Task: estimate the DFT-r2SCAN result for the (310) surface of AgWO3 (Pm-3m).
Answer: work function φ 4.3 eV

Q: What does DFT-r2SCAN give for Mo5SiAs2(211) surface (I4/mcm)?
A: The work function φ is 4.2 eV.

Q: What does DFT-r2SCAN give for Ir2CuB(10-11) surface (P6_3/mmc)?
A: The work function φ is 5.3 eV.

Q: What does r2SCAN+rVV10 give for AcCuBi2(114) surface (I4/mmm)?
A: The work function φ is 3.9 eV.

Q: What does DFT-r2SCAN give for W2FeOsGe2(112) surface (P-4m2) (without spin polarization)?
A: The work function φ is 4.6 eV.

Q: What does DFT-r2SCAN give for B20 iron monogermanide(100) surface?
A: The work function φ is 4.6 eV.

Task: estimate the DFT-r2SCAN result for GdRh3(10-14) surface (R-3m).
Answer: work function φ 3.4 eV

Q: What does DFT-r2SCAN give for the (114) surface of ZrCo2GaAl4 (I4/mmm)?
A: The work function φ is 4.5 eV.

Task: estimate the r2SCAN+rVV10 result for Sb8Te(0001) surface (P-3m1).
Answer: work function φ 4.4 eV

Q: What does DFT-r2SCAN give for the (0001) surface of PtTl (P6/mmm)?
A: The work function φ is 3.8 eV.

Task: estimate the DFT-r2SCAN result for the (110) surface of Nb10O23 (C2/m).
Answer: work function φ 4.0 eV

Q: What does r2SCAN+rVV10 give for the (21-30) surface of Mg4Ge2Te3 (P63/mmc)?
A: The work function φ is 4.6 eV.